VMoWSi3C6 (space group P3m1), 2 + 2 superlattice / SCAN / DOS near EF (about ±0.4 eV) 0.402 states/eV per atom